Computed values

We ran r2SCAN+D4 on As1 Ga2 In1 N2 [P3m1, trigonal] (at 10 GPa) and found that its DOS near E_F (about ±0.2 eV) is 0.070 states/eV per atom.

We ran MS2 on Al3 Ni2 Pt1 [P4/mmm, tetragonal] and found that its DOS near E_F (about ±0.2 eV) is 0.381 states/eV per atom.

When HfZrZn [P63/mmc] is calculated with DFT-r2SCAN, the DOS near E_F (about ±0.2 eV) is 1.210 states/eV per atom, the unscreened plasma energy averaged over polarisation directions is 3.793 eV, the Drude ħω_p (ab-plane component) is 3.483 eV, the ħω_p,c is 4.347 eV, the ⟨ρλ⟩ (orientational average) is 11.15 10⁻¹⁶ Ω m² and the product of resistivity and electron mean free path in the ab plane is 12.95 10⁻¹⁶ Ω m².

When Au1 Ni3 Sn2 [P-3m1, trigonal] is calculated with DFT-PBEsol, the DOS near E_F (about ±0.2 eV) is 0.411 states/eV per atom, the G_H is 39.38 GPa, the Young's modulus (Voigt–Reuss–Hill average) is 109.1 GPa, the elastic stiffness constant C11 is 238.5 GPa, the elastic stiffness constant C12 is 150.6 GPa and the elastic stiffness constant C13 is 103.4 GPa.

When Ge2 Ni1 Pd2 Ru1 [P-4m2, tetragonal] (+1.5% uniaxial strain along [001]) is calculated with HISS, the DOS near E_F (about ±0.2 eV) is 0.425 states/eV per atom.

When Ga3 In1 P1 Sb3 [P3m1, trigonal] is calculated with DFT-PBEsol, the DOS near E_F (about ±0.2 eV) is 0.083 states/eV per atom.

When NdInOSe2 [P4/nmm] (at 3 GPa) is calculated with DFT-PBEsol, the DOS near E_F (about ±0.2 eV) is 1.264 states/eV per atom, the near-E_F spin polarization is 92.15 % and the maximum local spin moment is 2.800 μ_B.

We ran MS-PBEl on In1 Ni2 Pd1 Sb1 [P3m1, trigonal] and found that its DOS near E_F (about ±0.2 eV) is 0.506 states/eV per atom.